AlAsO4 (I-4) was studied in r2SCAN, where its density equals 2.82 g/cm³, its energy above competing phases equals 13 meV/atom and its cohesive energy equals 5.13 eV/atom. Measurements on AlAsO4 (trigonal, P3121) find a density of 3.359 g/cm³.
Within r2SCAN+rVV10, LiInGeS4 (I-4, no. 82) is found to have a formation energy of -0.8 eV per atom.
Bi2O2(C4O4) (C2/m, no. 12) was studied in r2SCAN+rVV10 (remark: without LO-TO splitting), where its highest zone-center phonon frequency equals 1813 cm⁻¹.
SbPSO7 (P1, no. 1) was studied in r2SCAN, where its computed band gap equals 4.7 eV.
Within r2SCAN, Ga2AsSeBr (Pmn21, no. 31) (remark: or more) is found to have a hole mass in the heaviest direction of 50 mₑ.
Na2BaHgSb2 (P3m1, no. 156) was studied in PBEsol, quasi-harmonic to first order, where its mean linear thermal expansion at 300 K by PBEsol equals 24.2 10⁻⁶/K, its mean Grüneisen parameter at 300 K by PBEsol equals 1.65 and its thermal pressure coefficient at 300 K by PBEsol equals 2.30 MPa/K.
Within HSE06, CuSi2AsP2 (Cc, no. 9) is found to have a computed least direct gap of 1.16 eV.
Within r2SCAN, Zn4Al4Mo3O16 (P63mc, no. 186) is found to have a density of 5.45 g/cm³, an energy above competing phases of 48 meV/atom and a cohesive energy of 5.47 eV/atom.
Na2Li2Au (P4/nmm, no. 129) was studied in r2SCAN, for the best-conducting or the mean polarisation, where its energy of the lowest plasmon for the best-conducting or the mean polarisation equals 6.90 eV.
Na5NTe (P4/mmm, no. 123) was studied in r2SCAN, where its density equals 2.15 g/cm³, its energy above competing phases equals 204 meV/atom, its cohesive energy equals 2.09 eV/atom and its states at Fermi level equals 0.03 per eV per atom.
Within rev-vdW-DF2, Ga2IBr4Cl3 (P2, no. 3) is found to have a formation energy of -0.8 eV per atom.
Within PBE, V2BeAl4Si (Pmm2, no. 25) is found to have a volume of 14 Å³ per atom.